ordered IrBiTe₀.₅S₀.₅ [#4] / HSE06 hybrid DFT / calculated bandgap 0.74 eV